Calculated properties

compound, symmetry, method, theoretical smallest direct gap [eV]
BiInSe₃, "Pnma, orthorhombic", HSE03+SOC, 1.507